Computed values

At the DFT (PBEsol) level, WNb intermetallic (Pm-3m) shows a volume of 16 A^3/atom.

At the PET-OMAD-S (machine-learned potential) level, the lithium indium selenide LiInSe₂ (R-3m) shows an E_form of -0.8 eV/atom.